DFT results

We ran DFT-r2SCAN on tetragonal TbCoSi₃ (space group I4mm, tetragonal) (remark: metallic, and in good metals electrons carry most of the heat) and found that its κ_e (Wiedemann–Franz, 300 K) is 33 W/m·K, its Pugh's ratio B/G is 1.69, its P-wave velocity V_P is 6.05 km/s, its transverse sound velocity is 3.48 km/s, its Debye-averaged speed of sound is 3.87 km/s, its Θ_D is 462 K and its lower limit of lattice thermal conductivity is 1.2 W/m·K.

When monoclinic ZrTa₅C₆ (space group C2/m, monoclinic) is calculated with DFT-r2SCAN (remark: metallic, and in good metals electrons carry most of the heat), the κ_e (Wiedemann–Franz, 300 K) is 33 W/m·K, the Pugh's ratio B/G is 1.44, the P-wave velocity V_P is 6.89 km/s, the transverse sound velocity is 4.13 km/s, the Debye-averaged speed of sound is 4.57 km/s, the Θ_D is 605 K and the lower limit of lattice thermal conductivity is 1.7 W/m·K.

We ran DFT-r2SCAN on SrAg2InGa (space group Imm2) (remark: metallic, and in good metals electrons carry most of the heat) and found that its κ_e (Wiedemann–Franz, 300 K) is 38 W/m·K, its Pugh's ratio B/G is 3.15, its P-wave velocity V_P is 3.44 km/s, its transverse sound velocity is 1.62 km/s, its Debye-averaged speed of sound is 1.83 km/s, its Θ_D is 190 K and its lower limit of lattice thermal conductivity is 0.45 W/m·K.

We ran r²SCAN+rVV10 on orthorhombic CuTe (remark: metallic, and in good metals electrons carry most of the heat) and found that its κ_e at 300 K (Wiedemann–Franz, PBEsol+SOC) is 23 W/m·K, its Pugh's ratio B/G is 1.81, its P-wave velocity V_P is 2.69 km/s, its transverse sound velocity is 1.52 km/s, its Debye-averaged speed of sound is 1.69 km/s, its Θ_D is 178 K and its lower limit of lattice thermal conductivity is 0.40 W/m·K.